First-principles data

tetragonal niobium palladium arsenide Nb5Pd4As4 (I4/m), geometry optimized at the r²SCAN level; LAK + Boltzmann transport with a constant mean free path (remark: the same calculation in r2SCAN missed its lab check); initial slope dρ_H/dB of the ordinary Hall resistivity for B ∥ a at 295 K (negative if electron-like): 2.33 ×10⁻¹⁰ m³/C; ordinary part of the weak-field Hall coefficient at 295 K for H//c (RH < 0 if electron-like): 9.37 ×10⁻¹⁰ m³/C; low-field ordinary Hall constant at 295 K, averaged over field directions (positive if hole-like): 4.67 ×10⁻¹⁰ m³/C